Calculations on Ca-doped antipolar orthorhombic Pbca ZrO2 with 3.12% Ca on the cation sites and 1.56% charge-compensating O vacancies on the O sites (epitaxially strained to the (001) plane of the polar phase at +3% biaxial strain, in its own lowest-energy orientation, single Zr31CaO63 SQS) with HSE06 on r2SCAN+rVV10 geometries (remark: not checked against measurements) yield an energy relative to the polar o-phase (Pca2_1) film of -16.2 meV per formula unit.
Calculations on tetragonal (P42/nmc) ZrO2 with Sc on 6.25% of the cation sites and compensating vacancies on 1.56% of the O sites (clamped to the polar phase's (001) plane at -2% biaxial strain, in its own lowest orientation, one quasi-random Zr30Sc2O63 cell) with LDA (remark: the same calculation in r2SCAN+rVV10 missed its lab check) yield an energy relative to the polar o-phase (Pca2_1) film of -24.3 meV per formula unit.
With r2SCAN+rVV10, we obtain for Mg-doped antipolar orthorhombic Pbca Hf0.5Zr0.5O2 with 3.12% Mg on the cation sites and 1.56% charge-compensating O vacancies on the O sites (epitaxially strained to the (111) plane of the polar phase at +3% biaxial strain, in its own lowest-energy orientation, single Zr16Hf15MgO63 SQS) (remark: not checked against measurements) an energy relative to the polar o-phase (Pca2_1) film of 6.7 meV per formula unit.
Calculations on polar orthorhombic (Pca21) Hf0.5Zr0.5O2 with Al on 6.25% of the cation sites and compensating vacancies on 1.56% of the O sites (clamped to the polar phase's (001) plane at -3% biaxial strain, in its own lowest orientation, one quasi-random Hf15Zr15Al2O63 cell) with HSE06 on r2SCAN+rVV10 geometries (remark: not checked against measurements) yield an energy relative to the polar o-phase (Pca2_1) film of -60.8 meV per formula unit.
With r2SCAN, we obtain for Pca2₁ HfO2 with an uncompensated oxygen-vacancy concentration of 3.12% of the O sublattice (constrained to polar-phase (001) (ε_biaxial = 0%), own most stable orientation, Hf32O62 per cell) (remark: not checked against measurements) an energy relative to the polar o-phase (Pca2_1) film of 0.0 meV per formula unit.
Calculations on tetragonal (P42/nmc) ZrO2:Al with Al at a cation-site fraction of 6.25% and compensating V_O at an O-site fraction of 1.56% (epitaxially strained to the (001) plane of the polar phase at 0% biaxial strain, in its own lowest-energy orientation, single Zr30Al2O63 SQS) with LDA (remark: the same calculation in r2SCAN+rVV10 missed its lab check) yield an energy relative to the polar o-phase (Pca2_1) film of -6.9 meV per formula unit.
Calculations on magnesium-doped ZrO2 in the polar Pca2_1 phase, Mg on 3.12% of cation sites with compensating V_O on 1.56% of O sites (epitaxially strained to the (001) plane of the polar phase at +3% biaxial strain, in its own lowest-energy orientation, single Zr31MgO63 SQS) with LDA (remark: not checked against measurements) yield an energy relative to the polar o-phase (Pca2_1) film of -21.4 meV per formula unit.
With HSE06 on r2SCAN+rVV10 geometries, we obtain for polar orthorhombic (Pca21) HfO2 with Ba on 3.12% of the cation sites and compensating vacancies on 1.56% of the O sites (clamped to the polar phase's (111) plane at -1% biaxial strain, in its own lowest orientation, one quasi-random Hf31BaO63 cell) (remark: not checked against measurements) an energy relative to the polar o-phase (Pca2_1) film of 0.0 meV per formula unit.
With LDA, we obtain for tetragonal (P42/nmc) Hf0.5Zr0.5O2:Ga with Ga at a cation-site fraction of 6.25% and compensating V_O at an O-site fraction of 1.56% (epitaxially strained to the (001) plane of the polar phase at -1% biaxial strain, in its own lowest-energy orientation, single Hf15Zr15Ga2O63 SQS) (remark: the same calculation in r2SCAN+rVV10 missed its lab check) an energy relative to the polar o-phase (Pca2_1) film of 0.5 meV per formula unit.
With r2SCAN+rVV10, we obtain for oxygen-deficient tetragonal HfO2 (P42/nmc), 1.56% of O sites vacant with no charge compensation (constrained to polar-phase (111) (ε_biaxial = 0%), own most stable orientation, Hf32O63 per cell) (remark: this method missed its lab check) an energy relative to the polar o-phase (Pca2_1) film of 78.2 meV per formula unit.
With LDA, we obtain for Y-doped antipolar orthorhombic Pbca Hf0.5Zr0.5O2 with 6.25% Y on the cation sites and 1.56% charge-compensating O vacancies on the O sites (epitaxially strained to the (001) plane of the polar phase at -2% biaxial strain, in its own lowest-energy orientation, single Hf15Zr15Y2O63 SQS) (remark: not checked against measurements) an energy relative to the polar o-phase (Pca2_1) film of -43.0 meV per formula unit.
With HSE06 on r2SCAN+rVV10 geometries, we obtain for O-deficient, La-doped monoclinic Hf0.5Zr0.5O2 (P21/c), 6.25% of cation sites holding La and 1.56% of O sites empty for charge neutrality (epitaxially strained to the (001) plane of the polar phase at -3% biaxial strain, in its own lowest-energy orientation, single Hf15Zr15La2O63 SQS) (remark: not checked against measurements) an energy relative to the polar o-phase (Pca2_1) film of -20.6 meV per formula unit.